DFT results

Formula, Space group, Theory, Average Bader volume of Ce [Å3], Average Bader volume of I [Å3], Average Bader volume of Br [Å3]
CeI2Br2, C2/c, r²SCAN+rVV10, 20.0, 46.8, 41.7